First-principles data

Q: What does RPBE-D3//r²SCAN+rVV10 give for MoF6 adsorbed on bare InP(110) (coverage 0.68 per nm², intact) (remark: the same calculation in r2SCAN+rVV10 missed its lab check)?
A: The ΔE_ads (negative means binding) is -0.68 eV.

Q: What does rev-vdW-DF2 give for the band of the symmetric Mo-C stretch of C bonded to three Mo, O and Ru (mixed with the antisymmetric Ru-C stretch of C bonded to three Mo, O and Ru; the lower in wavenumber of 2 such; one mode per cell) at the reacting site after the step Ru(dmbd)(CO)3 → Ru(dmbd)(CO)2* + CO* (dmbd = 2,3-dimethylbutadiene) on pristine Mo(110) slab (1.1 nm² cell) (remark: such values missed their lab check in r2SCAN+rVV10; the product may have lower forms)?
A: The harmonic vibrational wavenumber ν̃ is 534 cm^-1.

Task: estimate the LAK with a full core hole on r²SCAN geometries result for an O atom (of a hydroxyl; neighbours In at 2.15 Å (which has 6 O), In at 2.17 Å (5 O), In at 2.40 Å (6 O); H at 0.994 Å; 0.99 Å from the defect) at interstitial H (charge +1; as a hydroxyl; nearest metals In at 2.6 Å, Ga at 2.6 Å, In at 2.7 Å, In at 3.1 Å and In at 3.2 Å) in a-In–Ga–Zn–O with cation ratio In:Ga:Zn = 2:1:3 (1 eV broadening, energy scale calibrated to ZnO's measured peak) (remark: not checked against measurements; a learned potential made the glass; includes a lasting rearrangement of the glass).
Answer: maximum cross-section σ_max of the 1st of 3 O K-edge absorption peaks 0.71 Mb, σ_abs at O K-edge peak 2 of 3 0.84 Mb and peak absorption cross section σ_peak at the oxygen K edge (3rd peak out of 3) 1.23 Mb

Q: What does r²SCAN on r²SCAN+rVV10 geometries give for a Cl atom (in Cl2Hf; bonded to Hf) of the adsorbed product of the step O-H* + O-HfCl3* → (O)2HfCl2* + HCl (earlier: HfCl4 binds at O-H and loses Cl as HCl) on hydroxylated m-HfO2(001) at a bridging OH coverage of 7.6 nm⁻² (coverage 0.95 per nm²) (remark: the product may have lower forms)?
A: The ground-state Bader charge of Cl is -0.66 e, the final-state partial charge on Cl from Bader analysis, including the charge of the core hole is 0.10 e and the increase in the adsorbate's Bader electron population with the core hole (an overestimate of the charge transfer) is 0.26.

Q: What does r²SCAN+rVV10 give for a single Rh adatom on bare α-quartz SiO2(0001), closed by siloxane bridges (remark: the adatom is metastable, as it's lower once it enters or rearranges the surface; functionals disagree on its spin)?
A: The nearest-neighbour distance to O at the preferred adsorption site is 2.67 angstrom, the elevation above the unadsorbed surface's outermost atom at the energetically lowest site is 1.86 angstrom, the Bader partial charge at the energetically preferred site is 0.05 e and the magnitude of the adatom's Hirshfeld magnetic moment (spin only) at the lowest-energy site is 2.77 μ_B.

Task: estimate the RPBE result for Nb2/Cu(100) (lowest form found, unreacted with the surface) (remark: the same calculation in r2SCAN+rVV10 missed its lab check).
Answer: −E_form per atom of the adsorbed cluster, relative to isolated adatoms (positive = stable) 1.29 eV, E_detach (one atom to an isolated adatom) 2.57 eV, ΔE per atom relative to bulk metal 1.87 eV and Eb/n relative to isolated gas-phase atoms (positive = bound) 4.51 eV

Task: estimate the HSE06 result for Cl on C's site in 3C-SiC (F-43m) (net spin 1 μB at charge +2 and 0 μB at charge +1) (remark: such values missed their lab check).
Answer: Franck–Condon shift dFC in charge state +2, from the geometry of charge state +1 0.12 eV, Huang–Rhys factor S for relaxation in charge state +2 from the geometry of charge state +1 1.3, effective vibrational energy ħΩ of the charge +2 state along the +2/+1 configuration coordinate 69 meV, Franck–Condon shift dFC in charge state +1, from the geometry of charge state +2 0.12 eV, Huang–Rhys factor S for relaxation in charge state +1 from the geometry of charge state +2 1.2 and effective vibrational energy ħΩ of the charge +1 state along the +2/+1 configuration coordinate 67 meV

Task: estimate the ωB97X-D3(BJ) result for an intermediate of the gas-phase ligand exchange Ni(Me-amd)2 + BH3 → NiH(Me-amd) + BH2N(C(CH3)(NCH3))(CH3) (singlet, with both the old and the new bonds; Me-amd: N,N'-dimethylacetamidinate) (remark: spin-contaminated).
Answer: d(Ni–N) for the bond broken by the reaction 1.90 angstrom, Mayer bond index of the Ni-N bond that the reaction cleaves 0.60, d(B–H) for the bond broken by the reaction 1.30 angstrom, Mayer bond index of the B-H bond that the reaction cleaves 0.59, separation of the nickel and hydrogen atoms between which the reaction forms a bond 1.63 angstrom and Mayer bond order for the nickel–hydrogen bond established in the course of the reaction 0.43